{"formula": "Ag2CuSn", "sg": "Pmn21", "xc": "PBE", "remark": "doubtful: it includes the strain energy of another functional's geometry", "ΔEf [eV atom⁻¹]": 0.08}
{"formula": "GaSb", "sg": "I-4m2", "measured": "GaSb (F-43m): formation enthalpy -41.8 kJ/mol, or -0.217 eV/atom (298 K)", "xc": "PET-OMAD-S (machine-learned potential)", "ΔEf [eV atom⁻¹]": 0.02}